Calculated properties

At the DFT-r2SCAN level, K2Ni2VS4 [P42/mcm] shows an atomic volume of 20.1 Å3/atom.
Measurements on BiCuS2 (Pnma) find a band gap of 1.65 eV. According to DFT-HSE06, BiCuS2 [P-3m1] has a computed band gap of 0.42 eV.